First-principles data

Compound & Method & Remark & log10[k∞(200 °C)/s⁻¹] & log10[k∞(300 °C)/s⁻¹] & log10[k∞(400 °C)/s⁻¹] \\
\hline
the gas-phase reaction GaMe2(StBu) → GaMe2(SH) + Me2C=CH2 & transition-state theory on ωB97M(2)//PBE0-D3(BJ) & not checked against measurements & -13.1 & -8.2 & -4.8 \\
gas-phase reaction AlMe2(NHtBu) → AlMe2(NH2) + Me2C=CH2 & transition-state theory on CCSD(T)//PBE0-D3(BJ) & not checked against measurements & -20.4 & -14.4 & -10.2 \\
the gas-phase reaction Se(NHtBu)2 → Se(NH2)(NHtBu) + Me2C=CH2 & transition-state theory on r2SCAN-D4//PBE0-D3(BJ) & not checked against measurements & -13.5 & -8.7 & -5.4 \\
gas-phase reaction SnCl3(OEt) → SnHCl3 + MeCHO & transition-state theory on PBE0-D3(BJ) & not checked against measurements & -8.8 & -4.9 & -2.2 \\